Within r2SCAN on HSE06 geometries, the tin-carbon pair (SnSi–CO) in alpha-quartz silica (space group P3221) (charge -1, spin 1/2, about C1 symmetry, nucleus: O with 1 Si at 1.58 Å and 1 Sn at 1.96 Å, 3.31 Å from the atom with the most spin) (remark: in a test radical the isotropic part was over 25% off the all-electron value) is found to have an isotropic ¹⁷O hyperfine coupling a of -10.5 MHz and an axial ¹⁷O hyperfine coupling b (A∥ = a + 2b) of -2.33 MHz.